Simulation summary

## Pb3SnSeSTe2 (Pm), Pm order with 40% unlike pairs
WC results
remark: doubtful: it includes the strain energy of another functional's geometry
ΔE<sub>f</sub>: -0.5 eV atom⁻¹

## ZrCaSO<sub>6</sub> (P312)
BEEF-vdW results
ΔE<sub>f</sub>: -2.2 eV atom⁻¹